Calculated properties

compound; symmetry; system; theory; remark; result
Sn₂CuAu; Imm2, No. 44; -; PBEsol; -; DOS within ~0.2 eV of EF 0.338 states/eV per atom
CoRh; P3m1, No. 156; +2.4% biaxial strain in the (0001) plane, other dimensions held; rSCAN; -; "DOS within ~0.2 eV of EF 1.104 states/eV per atom; mean carrier speed at the Fermi energy 3.251 10⁵ m/s; DOS spin polarization near EF -26.02 %; highest spin magnetic moment among all atomic sites 2.078 μB"
NaBa3N; P63/mmc; -; LDA; -; DOS within ~0.2 eV of EF 0.813 states/eV per atom
WVO₅; I4mm, No. 107; -; LDA; -; DOS within ~0.2 eV of EF 0.304 states/eV per atom
AuCoMn₂; P4/mmm, No. 123; +3.6% shear strain between [110] and [001]; PBEsol; not the ground state; "DOS within ~0.2 eV of EF 0.514 states/eV per atom; mean carrier speed at the Fermi energy 4.502 10⁵ m/s; DOS spin polarization near EF -16.55 %; highest spin magnetic moment among all atomic sites 3.368 μB; strain energy Es 6.106 meV atom⁻¹; τ 3.991 GPa"
SbSe; Fm3̄m, No. 225; -; LAK; -; "DOS within ~0.2 eV of EF 0.770 states/eV per atom; mean carrier speed at the Fermi energy 11.05 10⁵ m/s"
ordered NiP₀.₅As₀.₅; P6̄m2, No. 187; +1% biaxial strain in the (0001) plane; LDA; -; "DOS within ~0.2 eV of EF 0.520 states/eV per atom; strain energy Es 2.473 meV atom⁻¹; ⟨σ∥⟩ (tension positive) 2.730 GPa"
NbTiSr₂O₆; P4/mmm, No. 123; +1.6% biaxial strain in the (110) plane; PBEsol; -; "DOS within ~0.2 eV of EF 0.215 states/eV per atom; strain energy Es 7.226 meV atom⁻¹; ⟨σ∥⟩ (tension positive) 5.944 GPa"
NiCd4; Im-3m; -; WC; doubtful; DOS within ~0.2 eV of EF 0.351 states/eV per atom
L10 PdZn; P4/mmm, No. 123; on the lattice of FePd; PBEsol; -; "DOS within ~0.2 eV of EF 0.276 states/eV per atom; mean carrier speed at the Fermi energy 9.946 10⁵ m/s"
hexagonal AlPdY; -; -; PBEsol; -; DOS within ~0.2 eV of EF 0.701 states/eV per atom
AuCuSnBi; P3m1; -; PBEsol; -; "DOS within ~0.2 eV of EF 0.441 states/eV per atom; mean carrier speed at the Fermi energy 8.119 10⁵ m/s"
CuTa; P4/mmm, No. 123; -; revPBE; -; "DOS within ~0.2 eV of EF 0.897 states/eV per atom; mean carrier speed at the Fermi energy 4.921 10⁵ m/s"
Pd4Se; P-421c; -; PBE; -; DOS within ~0.2 eV of EF 0.476 states/eV per atom
WGeSi; Cm, No. 8; +1% uniaxial strain along [010]; LDA; -; DOS within ~0.2 eV of EF 0.159 states/eV per atom
TiSSe; -; sheet, on the lattice of MoSSe; PBE; -; DOS within ~0.2 eV of EF 0.398 states/eV per atom
VSe; P6₃/mmc, No. 194; -; LDA; not the ground state; "DOS within ~0.2 eV of EF 1.040 states/eV per atom; mean carrier speed at the Fermi energy 2.045 10⁵ m/s; DOS spin polarization near EF 45.90 %; highest spin magnetic moment among all atomic sites 1.748 μB"
LiAgH₂O₂; Pm, No. 6; -; PBE; -; DOS within ~0.2 eV of EF 0.024 states/eV per atom
SnAu₂S₃; Imm2, No. 44; on the lattice of Au2SnSe3; PBE; doubtful: the cells may differ in a second way, such as a distortion that only some of them made, so their differences needn't come from the stated change; DOS within ~0.2 eV of EF 0.258 states/eV per atom
SnZnN₂; P6̄m2, No. 187; +2% uniaxial strain along [1-100]; PBEsol+D3(BJ); doubtful; DOS within ~0.2 eV of EF 0.109 states/eV per atom
IrTiHf₂Si₄; Pm, No. 6; -; PBEsol; -; DOS within ~0.2 eV of EF 0.455 states/eV per atom
Ru₅Nb₂Ta₂Ti; P4/mmm, No. 123; +3% biaxial strain in the (001) plane; r²SCAN; -; "DOS within ~0.2 eV of EF 1.171 states/eV per atom; ⟨σ∥⟩ (tension positive) 6.190 GPa"
PtZrSe₄; P3̄m1, No. 164; +1.6% biaxial strain in the (0001) plane; r²SCAN; -; DOS within ~0.2 eV of EF 0.122 states/eV per atom
InGaPSb; C2/m, No. 12; on the lattice of GaInAsSb; PBEsol; -; "DOS within ~0.2 eV of EF 0.386 states/eV per atom; mean carrier speed at the Fermi energy 9.992 10⁵ m/s"